Simulation summary

WMo7N8 (Cm), neutral O interstitial, 32-atom cell by r²SCAN => maximum host-atom displacement Δr_max 0.630 Å
AgGa2 (P4/mmm), neutral interstitial hydrogen (H_i), 24-atom cell by GGA-PBE => maximum host-atom displacement Δr_max 0.309 Å
Ag2CdO4 (I4_1/amd), neutral interstitial hydrogen (H_i), 28-atom cell by GGA-PBE => maximum host-atom displacement Δr_max 0.377 Å
PtNi3Si4 (Pmc2_1), neutral platinum self-interstitial (Pt_i), 32-atom cell by GGA-PBE => maximum host-atom displacement Δr_max 2.401 Å
SnSi3Ge4 (P3m1), neutral tin self-interstitial (Sn_i), 32-atom cell by DFT-LDA => maximum host-atom displacement Δr_max 1.852 Å
orthorhombic KNbO3, neutral interstitial hydrogen (H_i), 30-atom cell by r²SCAN => maximum host-atom displacement Δr_max 0.286 Å
β-Ge3N4 (P6_3/m), neutral nitrogen self-interstitial (N_i), 28-atom cell by GGA-PBEsol => maximum host-atom displacement Δr_max 1.230 Å
Ge (R-3m), neutral O interstitial, under +1.6% of biaxial strain in the (111) plane, 32-atom cell by GGA-PBE => maximum host-atom displacement Δr_max 0.446 Å